monoclinic Na2ZnSn5 (C2)
functional: r²SCAN
density: 5.16 g/cm³
energy above competing phases: -20 meV/atom
cohesive energy: 2.66 eV/atom

cubic KAg3ZrTe4 (P-43m)
functional: r2SCAN+rVV10
density: 5.09 g/cm³
energy above competing phases: 100 meV/atom
cohesive energy: 3.49 eV/atom

cubic cesium hexafluorogermanate (Fm-3m)
functional: r2SCAN+rVV10
density: 4.33 g/cm³
energy above competing phases: -58 meV/atom
cohesive energy: 4.28 eV/atom
lab value: density 4.1 g/cm³ (I1_1)

orthorhombic ordered PbBr0.5Cl1.5 (Pmc21)
functional: r2SCAN+rVV10
density: 6.06 g/cm³
energy above competing phases: 21 meV/atom
cohesive energy: 3.29 eV/atom

cubic Gd3Au3Bi4 (I-43d)
functional: r2SCAN+rVV10
density: 12.24 g/cm³
energy above competing phases: -41 meV/atom
cohesive energy: 4.22 eV/atom

triclinic Na2Li5Cu2Cl11 (P-1)
functional: r²SCAN
density: 2.40 g/cm³
cohesive energy: 3.24 eV/atom

orthorhombic Ba4FeO5 (Pmmm)
functional: r2SCAN+U
density: 5.95 g/cm³
energy above competing phases: 32 meV/atom

hexagonal PdNpTe (P63/mmc)
functional: GGA-PBE
density: 11.08 g/cm³
cohesive energy: 4.23 eV/atom
states at Fermi level: 0.661 per eV per atom

monoclinic CoTaO4 (P2/c)
functional: r2SCAN+U
density: 8.37 g/cm³
energy above competing phases: 60 meV/atom

triclinic AlV(OH)6 (P1)
functional: r2SCAN+U+rVV10
density: 3.05 g/cm³
energy above competing phases: 31 meV/atom

CsTl2Cl3 (Cmcm)
functional: GGA-PBE
density: 4.86 g/cm³
energy above competing phases: 23 meV/atom
cohesive energy: 2.85 eV/atom

hexagonal KCuSe (P63/mmc)
functional: GGA-PBE
density: 4.01 g/cm³
cohesive energy: 3.02 eV/atom